Compound & Symmetry & System & Theory & Result \\
\hline
wurtzite aluminum nitride & P6$_{3}$mc & Zr–Y defect pair (ZrAl–YAl), charge 0, spin 1/2, about Cs symmetry, nucleus: N with 3 Al at 1.88 to 1.90 Å, 1 Zr at 2.15 Å and 1 Y at 2.93 Å, 2.15 Å from the atom with the most spin & HSE06 & isotropic ¹⁴N hyperfine coupling a -1.42 MHz; axial ¹⁴N hyperfine coupling b (A∥ = a + 2b) 2.28 MHz; quadrupole coupling eQVzz/h of ¹⁴N -0.85 MHz; field-gradient asymmetry η 0.25; net spin on the atom (in its Voronoi cell) 0.065 electrons; net p spin on the atom (in its PAW sphere) 0.012 electrons \\
alpha-gallium(III) nitride & - & Ir-for-Ga substitution (IrGa), charge -1, spin 3/2, about C3v symmetry, nucleus: N with 3 Ga at 1.90 to 1.91 Å and 1 Ir at 2.14 Å, 2.14 Å from the atom with the most spin, mean of 3 alike & PBEsol on HSE06 geometries & isotropic ¹⁴N hyperfine coupling a 6.82 MHz; axial ¹⁴N hyperfine coupling b (A∥ = a + 2b) 1.54 MHz; quadrupole coupling eQVzz/h of ¹⁴N 0.00 MHz; net spin on the atom (in its Voronoi cell) 0.190 electrons \\
h-boron nitride & - & B–Al defect pair (BN–AlB), at the measured lattice, charge +1, spin 1/2, about Cs symmetry, nucleus: N with 3 B at 1.45 Å, 3.13 Å from the atom with the most spin & DD-PBE0 on HSE06 geometries & isotropic ¹⁴N hyperfine coupling a 2.38 MHz; axial ¹⁴N hyperfine coupling b (A∥ = a + 2b) 0.85 MHz; quadrupole coupling eQVzz/h of ¹⁴N 0.12 MHz; net spin on the atom (in its Voronoi cell) 0.015 electrons \\